Calculated properties

Crystal, Symmetry, Case, Theory, Remark, Result
uncharged aqueous species [WO2(C6H4NO2)(OH)(H2O)], -, "distorted octahedral, singlet, ligand bound by 1 carboxyl O and 1 ring N; ligand, in any protonation state: picolinate", ωB97M-V/SMD//B3LYP-D4 with no outer waters, -, intrinsic atomic orbital charge on W 2.03 e; intrinsic atomic orbital charge on the picolinate ligand -0.39 e; intrinsic atomic orbital charge on the water ligand 0.14 e; intrinsic atomic orbital charge on the hydroxide ligand -0.38 e; mean intrinsic atomic orbital charge per oxo ligand -0.70 e; intrinsic atomic orbital charge on the most positive H 0.440 e
CH adlayer on Si-terminated NiSi2(111), -, supercell area of 1.15 nm², RPBE//rev-vdW-DF2, "not checked against measurements; the surface itself rearranges; may be far too high, as forms that rebuild the surface were set aside", "mean formation energy per adsorbate (7.8 per nm², against CH4(g) and H2(g)) 2.00 eV"
orthorhombic titanium disilicide (TiSi2), Fddd, "0.2 at.% excess Ti, axis setting a < b < c", r2SCAN + transition-state theory with r2SCAN vibrations, this method missed its lab check on diffusion in compounds; leaves out a mechanism that could be faster; a lower path may exist, Arrhenius activation energy at 300 °C of the net-transport (not tracer) diffusivity of whole formula units (along c) 3.27 eV; log10 of the net-transport (not tracer) diffusivity of whole formula units in cm²/s at 100 °C (along c) -45.2; log10 of the net-transport (not tracer) diffusivity of whole formula units in cm²/s at 300 °C (along c) -29.8; log10 of the net-transport (not tracer) diffusivity of whole formula units in cm²/s at 400 °C (along c) -25.6; prefactor of the net-transport (not tracer) diffusivity of whole formula units (along c) 0.08 cm²/s; activation volume of the net-transport (not tracer) diffusivity of whole formula units (along c) 0.50 atomic volumes
adsorbate-free Al (111) facet, -, "surface Al atom (bonded to H and 6 Al; 0.4 Å above the adsorbate-free surface's top heavy atom) beside reacted HBr (split into Br (on Al) and H (on Al)), at a coverage of 0.91/nm²", r2SCAN ΔSCF on r2SCAN+rVV10 geometries, "its lab check passed, but had no case like this; other products may be lower", "core-level Al 2p3/2 binding energy (from the Fermi level, calibrated to one measured line) 72.42 eV; core-level Al 2p3/2 binding-energy shift (relative to the substrate's own line) -0.23 eV; initial-state part of the Al 2p3/2 shift (relative to the substrate's own line) -0.30 eV; final-state (screening) part of the Al 2p3/2 shift (relative to the substrate's own line) 0.07 eV"
atomic O adsorbed on bare RuAl(110), -, coverage 1.00 per nm², r2SCAN+rVV10, this method missed its lab check, adsorption energy (negative if bound) -6.14 eV; adsorption energy (against half a free O2 molecule) -3.31 eV
substitutional Ru on the Ni site in amorphous Ni55W45, -, averaged over sites, RPBE on r2SCAN geometries, not checked against measurements; a learned potential made the glass; only 2 sites gave a value; sites were chosen for an easy hop of the host's atom, barrier to hop into a neighbouring Ni vacancy 0.19 eV
an isolated pair of neutral In and La atoms, -, "lowest electronic state found, the interaction energy over the bare nuclei's repulsion", scalar-relativistic r2SCAN, not checked against measurements; r2SCAN's free La atom has a configuration that isn't the lowest in CCSD(T), screening function (1.1 Å apart) 0.00525; screening function (1.2 Å apart) 0.00382; screening function (1.3 Å apart) 0.00284; screening function (1.4 Å apart) 0.00213; screening function (1.5 Å apart) 0.00159; screening function (1.6 Å apart) 0.00118
"1T-ZrS2 monolayer, free-standing, with one top-side S point vacancy and one In atom", -, adsorbed from above, r2SCAN+rVV10, -, Bader charge of In 0.39 e; shortest In-S distance 2.89 Å; shortest In-Zr distance 3.56 Å
H-Si(111) surface with each top Si atom singly terminated, -, "etch step (*Si)3Si(OH) + H2O(g) → (*Si)2Si(OH)2 + *SiH (H2O breaking the Si-Si back bond), cell area 1.15 nm²", RPBE//r2SCAN+rVV10, r2SCAN+rVV10 missed its lab check on barriers, activation barrier (from the adsorbed state) 2.21 eV; transition-state energy (relative to the separated reactants) 2.04 eV; reverse barrier 1.59 eV
α-cristobalite SiO2(101) with 4.9 single silanols per nm², -, "reaction O-Hf(MeCp)2(OMe)* + H2O → O-Hf(MeCp)2(OH)* + MeOH (co-reactant's ligand exchange; following O-H* + Hf(MeCp)2Me(OMe) → O-Hf(MeCp)2(OMe)* + CH4; the grafted Hf is bonded to one O of the surface), 1.63 nm² cell", ωB97M-V//r2SCAN+rVV10, r2SCAN+rVV10 missed its lab check on barriers; a higher saddle may lie on the way, activation barrier (from the adsorbed state) 1.45 eV; transition-state energy (relative to the separated reactants) 0.77 eV; reverse barrier (from the adsorbed products) 0.86 eV
gaseous MoMe(CO)2, -, name: dicarbonyl(methyl)molybdenum, PBE0-D3(BJ)//ωB97X-D3(BJ), not checked against measurements; a ground state's spin is unsure, adiabatic electron affinity 1.57 eV; anion vertical detachment energy 2.46 eV
"In-Ga-Zn oxide (amorphous, 2:1:3 metal atomic ratio)", -, "O atom (bonded to 3 In and 1 Zn; 3.16 Å from the defect) at an O vacancy (charge +2; the missing O was bonded to 1 In and 2 Zn; nearest metals Zn at 2.2 Å, Zn at 2.3 Å, In at 2.4 Å, Zn at 3.1 Å and In at 3.1 Å)", r2SCAN meta-GGA, "not checked against measurements; a learned potential made the glass; without the cell's charged background, about 0.2 eV higher per unit of positive charge; with the core hole its sign may differ", initial-state O 1s binding-energy shift (relative to its element's mean in the defect-free film) 0.01 eV; initial-state O 1s binding-energy shift (relative to the same atom without the defect) 0.60 eV
dissociation of adsorbed Mo(NH)(OH) into adsorbed Mo(OH)N and H on Mo/N-terminated β-Mo2N(001), -, -, optB88-vdW//rev-vdW-DF2, this method puts whole depositions too far uphill, reaction energy (each species adsorbed separately) 0.24 eV
sphalerite zinc telluride, -, hydrogen incorporated on the tellurium sublattice, DD-RSH-CAM, this method missed its lab check on levels, emission width at 300 K (hole capture at charge -2) 0.41 eV
a 5-layer stack of WSe2 in AbA CaC AbA BcB CbC stacking, -, "sites lettered from the bottom, anions in capitals", rev-vdW-DF2 with spin-orbit coupling, not checked against measurements, valence band maximum relative to the vacuum above (at Γ) -5.071 eV; share of the valence band maximum on layer 1 from the bottom 1 %; share of the valence band maximum on layer 2 from the bottom 10 %; share of the valence band maximum on layer 3 from the bottom 32 %; share of the valence band maximum on layer 4 from the bottom 44 %; share of the valence band maximum on layer 5 from the bottom 13 %
SiClI3 adsorbed on CoSi(100) exposing both Co and Si atoms, -, -, r2SCAN+rVV10//rev-vdW-DF2, the same calculation in rev-vdW-DF2 missed its lab check on binding energies; an adsorbate has partly split; the slab's lower magnetic state isn't used, harmonic free energy of adsorption at 10 Pa (200 °C) -1.70 eV; harmonic free energy of adsorption at 10 Pa (300 °C) -1.43 eV; harmonic free energy of adsorption at 10 Pa (400 °C) -1.16 eV
low-density a-InGaZnO4 model with ρ = 4.75 g·cm⁻³, -, "O atom (bonded to 1 Ga and 2 Zn; 2.73 Å from the defect) at interstitial H (charge -1; as H on metal; nearest metals Ga at 1.6 Å, In at 2.3 Å, Zn at 2.7 Å, Ga at 3.0 Å and Ga at 3.0 Å)", LAK on r2SCAN geometries, such values missed their lab check; a learned potential made the glass; usually not the lowest form at this charge; includes a lasting rearrangement of the glass, quadrupole coupling C_Q of ¹⁷O 3.78 MHz
tetragonal KNb4O5F, P4/mmm, r2SCAN-relaxed structure, HSE06 + Boltzmann transport with a constant mean free path, not checked against measurements, "transverse orbital magnetoresistance Δρ/ρ (averaged over three axes, with field times mean free path at 100 T nm) 0.42 %; transverse orbital magnetoresistance Δρ/ρ (averaged over three axes, with field times mean free path at 1000 T nm) 31 %; longitudinal orbital magnetoresistance Δρ/ρ (averaged over three axes, with field times mean free path at 100 T nm) 0.025 %; longitudinal orbital magnetoresistance Δρ/ρ (averaged over three axes, with field times mean free path at 1000 T nm) 0.67 %"
CH3C(C)CH2/TaSi2(10-12) (Si-terminated), -, -, RPBE//rev-vdW-DF2, the same calculation in rev-vdW-DF2 missed its lab check; the surface itself rearranges, formation energy (against CH4(g) and H2(g)) 4.49 eV
"Ir(111) surface, no adsorbates or surface termination groups", -, "reaction OMe* + H* → MeOH (ligand's removal by adsorbed hydrogen; following MeOH → OMe* + H*), 1.02 nm² supercell", RPBE//r2SCAN+rVV10, not checked against measurements, "activation barrier (from the start of the path) 0.43 eV; reverse barrier (from the adsorbed products) 0.84 eV; overall barrier (largest rise from any state to a later one, desorption included) 0.43 eV"
m-ZrO2(-111) hydroxylated with 4.5 bridging OH nm⁻², -, "MoO2Cl2 adsorbed on a full inhibitor layer of (dimethylamino)trimethylsilane (bound by SiMe3(NMe2) + H* → SiC3H9* + C2H7N; 3.0 per nm²), less one molecule per cell,, surface cell area 1.33 nm²", transition-state theory on rev-vdW-DF2//r2SCAN+rVV10, not checked against measurements; with estimated vibrations, Arrhenius activation energy of molecular desorption (400 °C) 1.60 eV; log10 of the rate constant of molecular desorption in s⁻¹ (250 °C) 3.2; log10 of the rate constant of molecular desorption in s⁻¹ (400 °C) 6.7; log10 of the rate constant of molecular desorption in s⁻¹ (550 °C) 8.9
"In-Ga-Zn oxide (amorphous, 1:3:2 metal atomic ratio)", -, "Ga atom (neighbours O at 1.82, 1.92 and 1.96 Å; nearest metal Zn at 3.07 Å; 1.81 Å from the defect) with the most spin in its sphere at an O vacancy holding one H (charge 0; as H on metal; the missing O was bonded to 1 In, 1 Ga and 1 Zn; nearest metals Zn at 1.8 Å, Ga at 1.8 Å, In at 2.5 Å, Ga at 3.1 Å and Zn at 3.2 Å)", LAK on r2SCAN geometries, not checked against measurements; a learned potential made the glass; the isotropic part lacks core polarization; this form is never the stable one in HSE06, isotropic ⁶⁹Ga hyperfine coupling 2949 MHz; principal ⁶⁹Ga hyperfine value (smallest in size) 2872 MHz; principal ⁶⁹Ga hyperfine value (middle in size) 2873 MHz; principal ⁶⁹Ga hyperfine value (largest in size) 3101 MHz
gas-phase dissociation AlH2(CF3)⁺ (rearranged) → AlH2 + CF3⁺, -, -, ωB97M-V//ωB97X-D3(BJ), not checked against measurements, dissociation energy at 0 K 2.71 eV
alpha-titanium, -, substitutional iridium dopant, GGA-PBEsol, this method missed its lab check, lowest principal value of the elastic dipole (positive if it expands the crystal) -8.3 eV; middle principal value of the elastic dipole (positive if it expands the crystal) -4.0 eV; highest principal value of the elastic dipole (positive if it expands the crystal) 1.9 eV
"SiH4 adsorbed on hydroxylated tetragonal SrTiO3(001), SrO-terminated, with 3.3 OH bridging two Sr and 3.3 lattice OH per nm²", -, "undissociated, 0.83 molecules/nm²", r2SCAN+rVV10, "the real surface's reconstruction is left out; the surface is metastable, as it has a lower form", net Bader charge on the adsorbate 0.03 e; vacuum level shift on adsorption 0.88 eV
gas-phase dissociation MoO2(OMe)2⁻ → MoO2(OMe) + OCH3⁻, -, -, ωB97M-V//ωB97X-D3(BJ), not checked against measurements, dissociation energy at 0 K 4.03 eV
Hf3Ni4Ge4, Immm, "r2SCAN structure, axes a < b < c", HSE06 + Boltzmann transport with a constant mean free path, the same calculation in r2SCAN missed its lab check; so anisotropic that a polycrystal's value can lie far from the mean, apparent carrier density from the size of the mean Hall coefficient at 295 K 0.813 ×10²² cm⁻³; Hall mobility at 295 K per nm of mean free path 2.22 cm²/(V s)
α-aluminum(III) oxide, -, "zinc incorporated on the aluminum sublattice, charge 0, spin 1/2, about C1 symmetry, nucleus: O with 3 Al at 1.83 to 1.92 Å and 1 Zn at 1.94 Å, 2.71 Å from the atom with the most spin", HSE06 hybrid DFT, -, isotropic ¹⁷O hyperfine coupling a -9.04 MHz; axial ¹⁷O hyperfine coupling b (A∥ = a + 2b) -11.5 MHz; quadrupole coupling eQVzz/h of ¹⁷O 2.69 MHz; field-gradient asymmetry η 0.79; net spin on the atom (in its Voronoi cell) 0.064 electrons; net s spin on the atom (in its PAW sphere) 0.002 electrons
gas-phase fragmentation [BH(NH3)]⁻ (weakly associated fragments) → [BH]⁻ + NH3, -, -, ωB97M-V//ωB97X-D3(BJ), not checked against measurements; the ion is at best metastable; a dipole-bound anion wouldn't show in this basis, dissociation energy at 0 K 0.30 eV
polar orthorhombic (Pca21) HfO2 with Gd on 12.5% of the cation sites and compensating vacancies on 3.12% of the O sites, -, "(111) film at -2% biaxial strain, one quasi-random Hf28Gd4O62 cell", r2SCAN meta-GGA, not checked against measurements, lattice constant a 5.223 Å; lattice constant b 5.052 Å; lattice constant c 5.118 Å
Si vacancy near the SiO2-covered polar faces of 4H-SiC, -, "distance 3.2 Å into the 4H-SiC layer from interface 1, 4H-SiC Si-face (0001) / SiO2, site with 4 bonds to C", HSE06 hybrid DFT, one site in one model; a metastable level; the defect moves or rebonds away from this site; this method missed its lab check; includes rebonding, vertical level above valence band of 4H-SiC (charge 0 to -1) 3.06 eV; relaxation energy after the vertical transition (charge 0 to -1) 1.61 eV; vertical level above valence band of 4H-SiC (charge -1 to 0) 0.98 eV; relaxation energy after the vertical transition (charge -1 to 0) 0.47 eV; mass-weighted displacement ΔQ between the charge states (0/-1) 9.9 amu^½ Å
gas-phase reaction La(iPrCp)3 + H2O → La(iPrCp)2(OH) + iPrCpH, -, -, transition-state theory on ωB97M-V//PBE0-D3(BJ), not checked against measurements; the saddle lies below the separated products; the barrier from the reactants' complex may be much higher, log10 of the rate per molecule in s⁻¹ under 100 Pa of the co-reactant (200 °C) -1.7; log10 of the rate per molecule in s⁻¹ under 100 Pa of the co-reactant (300 °C) -1.0; log10 of the rate per molecule in s⁻¹ under 100 Pa of the co-reactant (400 °C) -0.4